Calculated properties

Formula; Space group; Case; Functional; Remark; Result
amorphous oxide with a metal composition of In:Ga:Zn = 10:1:1; -; In atom (bonded to 5 O at 2.06 to 2.17 Å), melt-quench model no. 5, without defects; LAK on r²SCAN geometries; "such values missed their lab check, which had only other elements; a learned potential made the glass; the sign means little, as η is near 1"; quadrupole coupling C_Q of ¹¹⁵In -218 MHz
clean Cu(110); -; ordered monolayer of the phosphonic acid C10H6F17O3P (R-PO(OH)2 → RPO3H* + ½ H2, R = 1H,1H,2H,2H-perfluorodecyl), grafting density 2.79 molecules/nm², 1 per simulation cell; rev-vdW-DF2; this kind of calculation missed its lab check; monolayer thickness (from the uncoated surface's top atom to the molecules', not counting H) 12.8 Å
adsorbed atomic I on Al-terminated Al3Ta(110) precovered with 8.6 × 10¹⁴ C atoms/cm²; -; 1.4 nm² surface supercell; rev-vdW-DF2; "the surface itself rearranges; the layer rearranges into a lower form than its reference; the layer has a lower arrangement that the search missed; may include a further rebuilding of the surface"; shortest bond from adsorbate I to surface Al 2.70 Å
β-Ga2O3; C2/m; Au on Ga's site, octahedral Ga site, neutral, 1e20 defects/cm³; PBEsol (partly with r²SCAN force constants) + T-matrix and Boltzmann transport; "the same calculation in r2SCAN missed its lab check; the longest shear waves are probably too slow"; mean phonon-defect scattering rate from the force-constant change alone (1 THz) 0.29 ns⁻¹